beta-Si3N4 (P63/m), +0.5% biaxial strain in the (0001) plane / TM / E_strained − E_unstrained 0.813 meV/atom / ⟨σ∥⟩ (tension positive) 2.811 GPa
tetragonal ordered Mg0.5Cd0.5Se0.5S0.5 (I41md) / HSE06 / volume 20.4 Å³/atom
orthorhombic Ta2Mn2Ir3Rh intermetallic (Fmmm) / LDA / electronic density of states near the Fermi level (within about 0.2 eV) 0.867 states/eV per atom / near-EF spin polarization -29.17 % / maximum local spin moment 2.525 μB
monoclinic Al4 N3 P1 (Cm) / PBEsol / calculated direct gap Eg,dir 0.326 eV